Simulation summary

shorted FeCAP made of (001)-oriented Pca21 Hf$_{0.5}$Zr$_{0.5}$O$_2$ and (100)-oriented, oxygen-terminated RuO$_2$ electrodes, 8 cation planes thick, ordered alloy, rutile RuO2 strained to fit the film, abrupt single-domain model, polarization counted from cubic fluorite, with 1/2 O removed and 1/2 N added for each outermost cation at its top interface by PBEsol with a finer k-mesh on r2SCAN+rVV10 geometries (remark: not checked against measurements; an electrode reconstructed; an energy is sensitive to spin) => energy difference between the two polarisation directions (upward minus downward) 0.28 J m-2
gaseous [AlF3]2, name: aluminium trifluoride dimer by binary-encounter-Bethe (BEB) theory on G0W0 levels//ωB97X-D3(BJ) (remark: not checked against measurements) => incident electron energy at maximum ionization cross section 114 eV
rutile TiO$_2$ with 1 Ti replaced by Dy and 1 by Ta in a supercell of 16 formula units, energetically most favorable arrangement found, stress-free monoclinic cell (Cm), referred to ideal rutile axes with a ≤ b by DFT (LDA) (remark: the same calculation in PBEsol on the r2SCAN+rVV10 structure missed its lab check; the rutile cell can't hold a distortion that may lower it) => high-frequency dielectric constant along a 7.06, ion-clamped dielectric constant along b 7.06, c-axis electronic dielectric constant 8.29
amorphous Ga-Zn mixed oxide with a molar Ga-to-Zn ratio of 2:1, O atom (bonded to 3 Ga at 1.84 to 1.98 Å), defect-free, melt-quenched sample 3 by HSE06 on r2SCAN geometries (remark: such values missed their lab check; a learned potential made the glass; the sign means little, as η is near 1) => NQCC C_Q for ¹⁷O -4.29 MHz